First-principles data

crystal & symmetry & theory & ΔEf [eV/atom] \\
\hline
ordered Sn₀.₅Ge₀.₂₅Si₀.₂₅ & Pmm2 & DFT (r2SCAN) & 0.1 \\